hexagonal Ce₃B₂O₆Cl₃ (P6₃/m, No. 176) | r2SCAN+U | mean Bader charge (Ce) 2.22 e | mean Bader charge (B) 2.39 e | mean Bader charge (O) -1.53 e | mean Bader charge (Cl) -0.75 e
hexagonal InAu₆Li (P6̄m2, No. 187) | r²SCAN | volume 17.5 Å³ per atom